{"compound": "body-centered cubic molybdenum", "method": "DFT-r2SCAN", "imaginary part of the interband dielectric function at 0.5 eV": 10, "imaginary part of the interband dielectric function at 0.75 eV": 17, "imaginary part of the interband dielectric function at 1 eV": 20, "imaginary part of the interband dielectric function at 1.25 eV": 18, "imaginary part of the interband dielectric function at 1.5 eV": 21, "imaginary part of the interband dielectric function at 2 eV": 32}